formula  space group  case  theory  remark  result
In₃Al₃P₂N₃Sb  #25  -0.5% biaxial strain in the (100) plane  AM05  -  density of states within about 0.4 eV of the Fermi energy 0.248 states/eV per atom
Au₈Fe₂Nb  #12  on the lattice of NbFe2Pd8  DFT (PBEsol)  -  net magnetic moment μ 0.5 μ_B/atom
Ti₂YGe₄  #71  on the lattice of YSc2Ge4  DFT (PBEsol)  -  density of states within about 0.2 eV of the Fermi energy 0.638 states/eV per atom
Ag2MgSnS4  Ama2  -  DFT (r2SCAN)  -  electron effective mass m* 0.18 mₑ
Ca₅B₃O₉F  #8  +6.75% shear strain between [100] and [010]  hybrid DFT (HSE06)  -  strong-absorption onset (α = 10 μm⁻¹) 7.883 eV; R at 589 nm 5.898 %; 589 nm refractive index 1.641; imaginary part of the refractive index at 589 nm 0.000; 193 nm refractive index 1.851; imaginary part of the refractive index at 193 nm 0.002
Cd2SnSiP4  I-4  -  SOGGA11  doubtful  directionally averaged hole effective mass (harmonic mean) 0.332 mₑ
N  #20  at 1.5 GPa  DFT (LDA)  -  average volume per atom 15 Å³ per atom
Ni₂Co₃IrTa₂  #65  -  DFT (r2SCAN)  -  density of states within about 0.2 eV of the Fermi energy 0.287 states/eV per atom; spin polarisation near the Fermi level -78.65 %; polycrystalline shear modulus in the Voigt-Reuss-Hill approximation 140.2 GPa; Hill-averaged Young's modulus 356.3 GPa; largest local magnetic moment (spin contribution) 0.849 Bohr magnetons; Poisson's ratio from the Hill-averaged bulk and shear moduli 0.271
SnSc₄Te₄  #12  -  PET-OMAD-S (machine-learned potential)  -  lowest zone-center optical phonon frequency (negative if imaginary) 58.49 cm^-1
In₄Ag₃  #12  -  DFT (r2SCAN)  -  average volume per atom 23 Å³ per atom
Ca₄AsS₂Cl  #139  -  DFT (PBEsol)  -  K_0 51 GPa
SnSSe  I212121  -  GLLB-SC  -  electron effective mass m* 0.34 mₑ